Calculated properties

non-crystalline InGaZnO4 formed by cooling at 3 kelvin per picosecond, In atom (bonded to 5 O; to 6 O without the defect; 2.48 Å from the defect) at an O vacancy (charge +2; the missing O was bonded to 2 In and 1 Ga; nearest metals In at 2.5 Å, In at 2.6 Å, Ga at 2.6 Å, Ga at 3.2 Å and Zn at 3.2 Å) / r2SCAN (remark: such values missed their lab check, which had only other elements; a learned potential made the glass) / quadrupole coupling C_Q of ¹¹⁵In: -254 MHz / field-gradient asymmetry η: 0.40